Calculated properties

formula, symmetry, system, method, remark, result
isolated Pb atom on free-standing monolayer 1H-MoS2 with one ring bounded by three vacant S columns, -, -, r2SCAN+rVV10, not checked against measurements; leaving the opening costs more, barrier to pass through the sheet from where it lands 2.74 eV
gaseous TiCpCl, -, name: chloro(cyclopentadienyl)titanium, G0W0@ωB97X-D3(BJ)//ωB97X-D3(BJ), not checked against measurements, "binding energy of occupied level 1 (counted from the highest, with levels of like energy grouped) 7.0 eV; binding energy of occupied level 2 (counted from the highest, with levels of like energy grouped) 7.8 eV; binding energy of occupied level 3 (counted from the highest, with levels of like energy grouped) 9.6 eV; binding energy of occupied level 4 (counted from the highest, with levels of like energy grouped) 11.0 eV; binding energy of occupied level 5 (counted from the highest, with levels of like energy grouped) 11.6 eV; binding energy of occupied level 6 (counted from the highest, with levels of like energy grouped) 11.7 eV"
bare β-Ga2O3 (010) surface, -, "surface Ga atom (bonded to 4 O; 0.5 Å below the adsorbate-free surface's top heavy atom) beside reacted BCl3 (split into BCl2 (on Ga and O) and Cl (on Ga)), θ = 0.73 nm⁻²", r2SCAN on r2SCAN+rVV10 geometries, "the surface is metastable, as it has a lower form; other products may be lower", "Bader charge of Ga (ground state) 1.84 e; Bader charge of Ga (with the core hole, counting its charge) 2.18 e"
bare RuO2(110), -, "ordered monolayer of the sulfonic acid C12H26O3S (R-SO3H → RSO3* + H*, R = dodecyl, H* on a surface anion), 2.55 molecules per nm², 1 per cell", rev-vdW-DF2, "this kind of calculation missed its lab check; r2SCAN+rVV10's magnetism here may be an artefact; without spin, though the layer may be magnetic", "monolayer thickness (from the uncoated surface's top atom to the molecules', not counting H) 8.8 Å"
amorphous In-Ga-O with In:Ga = 1:1, -, "Ga atom (bonded to 5 O at 1.88 to 2.07 Å), defect-free, melt-quenched sample 8", LAK on r2SCAN geometries, such values missed their lab check; a learned potential made the glass, quadrupole coupling C_Q of ⁷¹Ga -21.6 MHz
a-Al2SiO5, -, "reaction Al-O + NH3 → Al-NH2 + H-O of one molecule with one Al-O bond, breaking one 1.7 Å bond, chosen for its low saddle-point energy, between an attacked Al with 4 O ligands and a leaving O linking 2 Al at an angle of 126°", r2SCAN on r2SCAN+rVV10 geometries, the same calculation in r2SCAN+rVV10 missed its lab check on reaction energies; a learned potential made the glass; other bonds change too; the search is unsure in glasses with a metal; the attacked bond doesn't fully break, "reaction energy (from the free gas and the empty glass, negative if favourable) -0.67 eV"
amorphous In-Zn-O with In:Zn = 1:2, -, "Zn atom (neighbours O at 1.91, 1.98, 2.02 and 2.10 Å; nearest metal In at 2.91 Å; 2.51 Å from the defect) at an O vacancy (charge +2; the missing O was bonded to 1 In and 3 Zn; nearest metals Zn at 2.5 Å, In at 2.8 Å, Zn at 2.9 Å, Zn at 3.0 Å and Zn at 3.1 Å)", DFT (r2SCAN), such values missed their lab check; a learned potential made the glass, quadrupole coupling C_Q of ⁶⁷Zn 54.3 MHz; field-gradient asymmetry η 0.28
Q³ α-cristobalite SiO2(101) surface (4.9 SiOH nm⁻²), -, "band of the rock of CH3 bonded to Si (the highest in wavenumber of 3 such; 3 modes per cell) at the reacting site after the step Hf-O-H* + SiMe3(NMe2) → Hf-O-SiMe3* + HNMe2 (earlier: HfCl4 binds at O-H and loses Cl as HCl, then H2O replaces the grafted group's Cl with OH, releasing HCl (three times)), A_cell = 1.6 nm²", rev-vdW-DF2, such values missed their lab check in r2SCAN+rVV10; another conformer than in r2SCAN+rVV10; the product may have lower forms, harmonic wavenumber (intensity-weighted mean) 841 cm-1
the aqueous cleavage of the Al-N bond of AlCl2(H2O)-NH2 (a cluster model of AlN) by water, -, "3 further explicit waters, in pure water, hydrolysis", PBE0-D3(BJ)/SMD//B3LYP-D4, "this method missed its lab check; the metal has fewer neighbors than in many solids, so may react far more easily than its film; the metal may hold too few waters; ωB97M-V's barriers on metals are below measured ones", "Gibbs energy barrier at 25 °C (largest rise from the reactants or any minimum reached first) 32.2 kJ/mol; log10 of the Eyring rate per bond in s⁻¹ (25 °C, in pure water) 7.1"
C, Fd-3m, "substitutional Li atom (Li_C), spin-3/2 defect with charge 0 in a roughly C_3v configuration", hybrid DFT (HSE06), -, net spin on all the C atoms 2.68 electrons; net spin on all the Li atoms 0.32 electrons
solid Mg(C12H27N2Si)2 (C12H27N2Si has SMILES CC(C)(C)[N-][Si](C)(C)CN1CCCCC1), -, P21/c molecular crystal with 4 formula units in the primitive unit cell, rev-vdW-DF2, -, mean Mg-N bond length 2.139 Å; shortest intermolecular H-H contact 2.12 Å; shortest intermolecular C-H contact 2.83 Å; shortest intermolecular C-C contact 3.70 Å
hydrolysis of the Si–O bond in the SiO2 cluster model Si(OSiH3)F2-OSiH3 by H2O in aqueous solution, -, associative reaction in pure water with 2 more waters included explicitly, ωB97M-V/SMD//B3LYP-D4, this method missed its lab check; the change with temperature is unreliable, "Gibbs energy barrier at 80 °C (largest rise from the reactants or any minimum reached first) 70.4 kJ/mol; log10 of the Eyring rate per bond in s⁻¹ (80 °C, in pure water) 2.4; Gibbs energy barrier at 160 °C (largest rise from the reactants or any minimum reached first) 86.9 kJ/mol; log10 of the Eyring rate per bond in s⁻¹ (160 °C, in pure water) 2.5"
ferroelectric orthorhombic HfO2, -, "C–vacancy complex (C_O–Vac_O), charge +3, spin 1/2, on the O site with 3 Hf at a mean 2.10 Å and the O site with 4 Hf at a mean 2.18 Å, about C1 symmetry, nucleus: Hf with 6 O at 2.02 to 2.18 Å, 2.99 Å from the atom with the most spin", hybrid DFT (HSE06), the electron may be partly the host's own; the isotropic part lacks core polarization, principal ¹⁷⁷Hf hyperfine value (smallest in size) 9.09 MHz; principal ¹⁷⁷Hf hyperfine value (middle in size) 9.39 MHz; principal ¹⁷⁷Hf hyperfine value (largest in size) 17.0 MHz
clean (101) facet of anatase-phase TiO2, -, "ordered monolayer of the alcohol C10H5F17O (R-OH → RO* + H*, R = 1H,1H,2H,2H-perfluorodecyl, H* on a surface anion), 2-molecule cell, 2.07 molecules/nm²", optB88-vdW on rev-vdW-DF2 geometries, not checked against measurements, "reaction energy per molecule (from the uncoated surface and the gas, negative if favourable) -2.09 eV"
2H-AlN, -, "Hf–vacancy complex (Hf_Al–Vac_Al), charge 0, spin 1, about Cs symmetry, nucleus: Al with 4 N at 1.87 to 1.89 Å, 1.87 Å from the atom with the most spin, mean of 2 alike, the higher in isotropic coupling's size of 2 such", DD-PBE0 on HSE06 geometries, -, quadrupole coupling eQVzz/h of ²⁷Al 2.97 MHz; net spin on the atom (in its Voronoi cell) 0.000 electrons
the reaction Ir(cod)(Cp)* → Ir(cod)* + (Cp)* on Ir(111) precovered with 5.6 NH per nm², -, "1.61 nm² cell, cod: 1,5-cyclooctadiene", optB88-vdW//rev-vdW-DF2, the same calculation in rev-vdW-DF2 missed its lab check on clean surfaces' barriers; the layer has a lower arrangement that the search missed; the search may have missed a lower arrangement of the layer; the saddle is mainly another motion than the bond's breaking; it binds differently on the clean surface; the clean surface's value is doubtful, "energy of the transition state less that on the clean surface, both relative to the gas 0.76 eV"
thermal atomic layer deposition of MoSi2 on the Si-terminated (10-11) surface of hexagonal MoSi2 using MoBr4 followed by SiH2I2, -, "doses: 10 Pa for 2 s then 100 Pa for 10 s, with 5 s purges", a mean-field microkinetic model on r2SCAN+rVV10//rev-vdW-DF2 (worse than guessing on published processes), "this model missed its lab check; growth from the precursor alone may be false; some by-products' volatility is assumed; saturation is unsure, as dense layers rebuild the surface; self-limited growth; the amount may depend on the film's assumed reach; the outcome rests on a by-product's vapour pressure, which is very unsure", net Mo growth per cycle (400 °C) 3.7 atoms/nm²; net Si growth per cycle (400 °C) 6.5 atoms/nm²
gaseous SiF4(NHMe2), -, name: (dimethylamine)tetrafluorosilicon, G0W0@ωB97X-D3(BJ)//ωB97X-D3(BJ), -, "binding energy of occupied level 7 (counted from the highest, with levels of like energy grouped) 15.9 eV; binding energy of occupied level 8 (counted from the highest, with levels of like energy grouped) 16.1 eV; binding energy of occupied level 9 (counted from the highest, with levels of like energy grouped) 16.4 eV; binding energy of occupied level 10 (counted from the highest, with levels of like energy grouped) 16.9 eV; binding energy of occupied level 11 (counted from the highest, with levels of like energy grouped) 17.7 eV; binding energy of occupied level 12 (counted from the highest, with levels of like energy grouped) 18.0 eV"
paratellurite (TeO2), -, Ba atom occupying a Te lattice site (Ba_Te), r2SCAN with HSE06 band edges, the host's gap may be too narrow; the carriers probably lie mostly on the host's atoms, transition level above valence band (0/-2) 1.38 eV; transition level below conduction band (0/-2) 2.79 eV
diamond-cubic Ge, -, "In–N complex (In_Ge–N_Ge), at the measured lattice, charge -1, spin 1/2, about C3v symmetry, nucleus: In with 1 N at 2.32 Å and 3 Ge at 2.60 Å, part of the defect, 3.46 Å from the atom with the most spin", DD-PBE0 on HSE06 geometries, "the cell is far too small for this state; sensitive to the k-mesh; rough, as it's sensitive to the k-mesh; the isotropic part lacks core polarization", isotropic ¹¹⁵In hyperfine coupling a -15.7 MHz; axial ¹¹⁵In hyperfine coupling b (A∥ = a + 2b) 6.69 MHz
hydrolytic Si–N scission mediated by aqueous H3PO4 in a SiF3-NHSi(NH2)3 cluster representing silicon nitride, -, "3 extra explicit H2O, [etchant] = 1 M, associative pathway", PBE0-D3(BJ)/SMD//B3LYP-D4, this method missed its lab check; the change with temperature is unreliable; ωB97M-V's Si-N barriers are far below those from measured etch rates, "log10 of the Eyring rate per bond in s⁻¹ (80 °C, 1 mol/L of etchant) 9.8; log10 of the Eyring rate per bond in s⁻¹ (160 °C, 1 mol/L of etchant) 9.4"
beta-Si3N4, P63/m, "C–Hf complex (C_Si–Hf_Si), charge -3, spin 1/2, about C1 symmetry, nucleus: Si with 4 N at 1.69 to 1.75 Å, 4.06 Å from the atom with the most spin", PBEsol on HSE06 geometries, the isotropic part lacks core polarization, isotropic ²⁹Si hyperfine coupling a -25.3 MHz; axial ²⁹Si hyperfine coupling b (A∥ = a + 2b) -1.38 MHz
reaction of WOF4 with H2O2 to form WO(OOH)F3 and HF in the gas phase, -, -, transition-state theory with Eckart tunneling on ωB97M-V//ωB97X-D3(BJ), this method missed its lab check on rates, "log10 of the reaction probability per collision (100 °C, high-pressure limit) -8.8; log10 of the reaction probability per collision (200 °C, high-pressure limit) -8.0; log10 of the reaction probability per collision (300 °C, high-pressure limit) -7.4; log10 of the reaction probability per collision (400 °C, high-pressure limit) -6.9"
a-MgSiO3, -, "reaction Si-O + H2 → Si-H + H-O of one molecule with one Si-O bond, local environment of one typical 1.73 Å bond: 4 O around the attacked Si, 2 Si and 1 Mg around the leaving O, whose remaining bonds make 94° and 158° with that bond", r2SCAN+rVV10, this method missed its lab check on reaction energies; a learned potential made the glass; other bonds change too; the search is unsure in glasses with a metal, "free energy of reaction (each gas at 1 bar, 25 °C) 2.34 eV; free energy of reaction (each gas at 1 bar, 400 °C) 2.84 eV; free energy of reaction (each gas at 1 bar, 900 °C) 3.51 eV"